Simulation summary

According to rev-vdW-DF2 on r²SCAN+rVV10 geometries, a single Cl2 molecule on suspended graphene with a one-ring hexavacancy whose 6 edge carbons are substituted by oxygen (remark: r2SCAN+rVV10 missed its lab check on the few such cases measured; some fragments have no bond to the sheet; one such state, which may not be the lowest) has an energy relative to the free gas (dissociated) of 0.248 eV.
According to r²SCAN+rVV10, one CO molecule on free-standing monolayer h-BN with a triangular nine-atom hole (six B and three N) whose 9 rim atoms each carry one H (remark: r2SCAN+rVV10 missed its lab check on the few such cases measured; only a gas that has settled in a well meets a barrier) has a permeation transition-state energy relative to the gas phase of -0.001 eV.